Simulation summary

HSE06 predicts that the (1 0 0) facet of Hf5In2 (C2/m) (d_slab = 6.3 Å) (remark: doubtful: it includes the strain energy of another functional's geometry) has a surface energy of 1.86 J/m².
HSE06 predicts that the (1 0 0) facet of SrNi2Si2N (I4/mmm) (d_slab = 9.5 Å) (remark: doubtful: it includes the strain energy of another functional's geometry) has a surface energy of 1.44 J/m².
r2SCAN gives the (110) surface of LuFeNO (P4/mmm) (4.6 Å film) (remark: doubtful: it includes the strain energy of another functional's geometry) a surface energy of 0.84 J/m².
vdW-DF3-opt1 predicts that the (0 0 1) facet of Ni4Cu4Zn (I4/mmm) (d_slab = 3.6 Å) (remark: doubtful: it includes the strain energy of another functional's geometry) has a surface energy of 2.19 J/m².